formula & space group & system & functional & work function Φ [eV] \\
\hline
PdAu$_6$In(116) slab & #139 & - & r²SCAN & 4.93 \\
TbFeSi$_2$(100) slab & #11 & - & r²SCAN & 3.08 \\
ZrPtGa$_2$(041) slab & #63 & - & r²SCAN & 4.17 \\
W$_2$Co$_3$Ge(10$\bar{1}$2) slab & #194 & without spin polarization & GGA-PBEsol & 4.48 \\
MoBe$_2$(211) slab & #227 & - & GGA-PBEsol & 4.43 \\
V$_3$Be$_2$Si(010) slab & #63 & - & r²SCAN & 4.91 \\
nickel monogermanide(110) slab & #198 & without spin polarization & r²SCAN & 4.60 \\
Er2RhSi2B & Fddd & (112) surface & r²SCAN+rVV10 & 4.14 \\